First-principles data

SiH₂I₂ adsorbed on the CH₃-precovered Si-terminated TaSi₂(10-12) surface (7.9 CH₃/nm²), cell cross-section 1.53 nm^2 by rev-vdW-DF2 (remark: the surface itself rearranges; an adsorbed state may be short-lived; it may split as it lands; the layer has a lower arrangement that the search missed) → longest I-Si bond length within the adsorbate 2.46 Å, Si-H bond length within the adsorbate 1.49 Å